Computed values

LAK on r2SCAN geometries gives rutile GeO2 (P42/mnm) doped with Cl on 2.08% of the O sites (1.5×10²¹ cm⁻³) (periodically doped with neutral impurities, r2SCAN cell parameters from before doping, excluding SOC) (remark: the same calculation in HSE06 missed its lab check) an EF − EV of 4.098 eV, a doping-induced increase in optical bandgap of 1.467 eV, an optical effective mass of electrons m*_opt of 0.494 m₀ and a bare free-carrier plasmon energy of 2.04 eV.

HSE06 on r2SCAN geometries gives MgZnO2 (Pmc21) with Ga on 12.5% of the Zn sites (2.6×10²¹ cm⁻³) (ordered alloy, periodic array of neutral dopants, at the undoped r2SCAN lattice, no spin-orbit coupling) (remark: this method missed its lab check) an EF − EV of 5.182 eV, a doping-induced increase in optical bandgap of 1.366 eV, an optical effective mass of electrons m*_opt of 0.550 m₀ and a bare free-carrier plasmon energy of 2.58 eV.